Computed values

With r2SCAN+rVV10, we obtain for an N atom (in C6H18N3Zr; bonded to 2 C and Zr) of the adsorbed product of the step Zr(NMe2)4 → Zr(NMe2)3* + NMe2* on bare (1̄11) surface of monoclinic HfO₂ (surface concentration Γ = 0.76 nm⁻²) (remark: the product may have lower forms) a shortest bond length N-C of 1.45 Å, a longest bond length N-C of 1.46 Å, a bond length N-Zr of 2.05 Å and a height above the adsorbate-free surface's top heavy atom of 3.0 Å.
With r2SCAN+rVV10, we obtain for an N atom (bonded to 2 C and Hf, and to Al of the surface) of intact adsorbed Hf(NEtMe)4 on amorphous Al₂O₃ with 7.2 OH groups/nm² (surface concentration Γ = 0.45 nm⁻²) (remark: one small patch, and a learned potential made the glass; the surface is metastable, as it has a lower form; at best metastable, as a reacted form is lower) a shortest bond length N-C of 1.48 Å, a longest bond length N-C of 1.49 Å, a bond length N-Hf of 2.28 Å, a bond length N-Al (to the surface) of 1.97 Å and a height above the adsorbate-free surface's top heavy atom of 0.1 Å.
Calculations on an N atom (in C6H18N3Sn; bonded to 2 C and Sn, and to Zn of the surface; one of 2 alike) of the adsorbed product of the step Sn(NMe2)4 → Sn(NMe2)3* + NMe2* on pristine wurtzite ZnO(101̄0) (surface concentration Γ = 0.75 nm⁻²) with r2SCAN+rVV10 (remark: the product may have lower forms) yield a shortest bond length N-C of 1.47 Å, a longest bond length N-C of 1.48 Å, a bond length N-Sn of 2.21 Å, a bond length N-Zn (to the surface) of 2.05 Å and a height above the adsorbate-free surface's top heavy atom of 1.7 Å.
With r2SCAN+rVV10, we obtain for an N atom (bonded to 2 C, and to In of the surface) of intact adsorbed pyridine on clean bixbyite In₂O₃(111) surface (surface concentration Γ = 0.56 nm⁻²) a shortest bond length N-C of 1.34 Å, a longest bond length N-C of 1.35 Å, a bond length N-In (to the surface) of 2.41 Å and a height above the adsorbate-free surface's top heavy atom of 1.0 Å.